First-principles data

Within r²SCAN, La2IrGa3 (space group Cm, no. 8) is found to have a C46 of 12.3 GPa.